PtZrGe (F4̄3m), -1% biaxial strain in the (111) plane by PBE → total energy per atom referenced to zero strain 3.519 meV/atom, mean in-plane stress σ_∥ (positive = tensile) -2.708 GPa
Li₂O (Fm3̄m), -1.2% biaxial strain in the (111) plane by PBE+D3 → total energy per atom referenced to zero strain 1.589 meV/atom, mean in-plane stress σ_∥ (positive = tensile) -2.531 GPa
La₂O₂Te (I4/mmm), +4.5% biaxial strain in the (001) plane by PET-OMAD-S (machine-learned potential) → total energy per atom referenced to zero strain 31.13 meV/atom, mean in-plane stress σ_∥ (positive = tensile) 3.128 GPa
Cs₂TeI₆ (Fm3̄m), +2.4% biaxial strain in the (001) plane by SevenNet-l3i5 (machine-learned potential) → total energy per atom referenced to zero strain 1.587 meV/atom, mean in-plane stress σ_∥ (positive = tensile) 0.199 GPa
ordered Si₀.₅Ge₀.₂₅Sn₀.₂₅ (P4̄m2), -0.5% biaxial strain in the (001) plane by PBE → total energy per atom referenced to zero strain 0.495 meV/atom, mean in-plane stress σ_∥ (positive = tensile) -0.584 GPa
ordered In₀.₅Ga₀.₅N (P3m1), +2.4% biaxial strain in the (0001) plane by MACE-MPA-0 (machine-learned potential) → total energy per atom referenced to zero strain 11.29 meV/atom, mean in-plane stress σ_∥ (positive = tensile) 5.316 GPa
alpha-NiS (P63/mmc), -2.4% uniaxial strain along [1-100] by MACE-MPA-0 (machine-learned potential) → total energy per atom referenced to zero strain 2.250 meV/atom, uniaxial normal stress (compression negative) -2.298 GPa
InAlP2 (P-4m2), +1.6% uniaxial strain along [110], other dimensions held by PET-OMat-S (machine-learned potential) → total energy per atom referenced to zero strain 2.009 meV/atom, uniaxial normal stress (compression negative) 1.696 GPa
half-Heusler NiScSb, -1.2% uniaxial strain along [001] by LDA → total energy per atom referenced to zero strain 1.673 meV/atom, uniaxial normal stress (compression negative) -2.543 GPa
Mg3ZnO4 (P4/mmm), -1.6% biaxial strain in the (001) plane by PET-MAD-S 1.6 (machine-learned potential) → total energy per atom referenced to zero strain 5.283 meV/atom, mean in-plane stress σ_∥ (positive = tensile) -5.849 GPa
AlBAs₂ (R3m), -0.75% biaxial strain in the (0001) plane by PET-OMAD-S (machine-learned potential) → total energy per atom referenced to zero strain 1.143 meV/atom, mean in-plane stress σ_∥ (positive = tensile) -1.308 GPa
wurtzite AlN, +0.5% biaxial strain in the (0001) plane by PET-MAD-S 1.6 (machine-learned potential) → total energy per atom referenced to zero strain 0.711 meV/atom, mean in-plane stress σ_∥ (positive = tensile) 2.169 GPa
zinc-blende BP (F-43m), +0.5% uniaxial strain along [111] by LDA → total energy per atom referenced to zero strain 0.375 meV/atom, uniaxial normal stress (compression negative) 2.117 GPa
cubic GaAs, -4.5% biaxial strain in the (001) plane, other dimensions held by GFN1-xTB (tight binding) → total energy per atom referenced to zero strain 42.28 meV/atom, mean in-plane stress σ_∥ (positive = tensile) -7.130 GPa
2H-Si, +0.75% shear strain between [1-100] and [11-20] by GFN1-xTB (tight binding) → total energy per atom referenced to zero strain 0.187 meV/atom, shear stress 0.366 GPa
Zn₂MgO₃ (I4̄m2), +2% biaxial strain in the (100) plane, other dimensions held by rigid-ion Morse (force field) → total energy per atom referenced to zero strain 8.886 meV/atom, mean in-plane stress σ_∥ (positive = tensile) 5.768 GPa
AlScYN₃ (P3m1), -2% biaxial strain in the (0001) plane by r²SCAN → total energy per atom referenced to zero strain 14.64 meV/atom, mean in-plane stress σ_∥ (positive = tensile) -10.19 GPa
Pt (Fm-3m), +4.5% uniaxial strain along [110] by GFN1-xTB (tight binding) → total energy per atom referenced to zero strain -8.737 meV/atom, uniaxial normal stress (compression negative) -2.281 GPa
strontiofluorite (SrF₂), -3.6% biaxial strain in the (001) plane, other dimensions held by PBEsol → total energy per atom referenced to zero strain 26.61 meV/atom, mean in-plane stress σ_∥ (positive = tensile) -7.381 GPa
Al (Fm3̄m), -1% uniaxial strain along [001] by MEAM (force field) → total energy per atom referenced to zero strain 0.372 meV/atom, uniaxial normal stress (compression negative) -0.724 GPa
vacancy-ordered double perovskite SnCs₂Cl₆, -1% biaxial strain in the (001) plane by PBEsol → total energy per atom referenced to zero strain 0.510 meV/atom, mean in-plane stress σ_∥ (positive = tensile) -0.197 GPa
2H-Si₀.₅Ge₀.₅, +3.6% biaxial strain in the (0001) plane by rSCAN → total energy per atom referenced to zero strain 34.77 meV/atom, mean in-plane stress σ_∥ (positive = tensile) 6.716 GPa
BeTe (F-43m), +3.6% biaxial strain in the (110) plane by GFN1-xTB (tight binding) → total energy per atom referenced to zero strain 32.92 meV/atom, mean in-plane stress σ_∥ (positive = tensile) 6.525 GPa
ordered ZnS₀.₅Se₀.₅ (P4̄m2), +4.5% biaxial strain in the (001) plane, other dimensions held by PET-OMAD-S (machine-learned potential) → total energy per atom referenced to zero strain 35.84 meV/atom, mean in-plane stress σ_∥ (positive = tensile) 5.599 GPa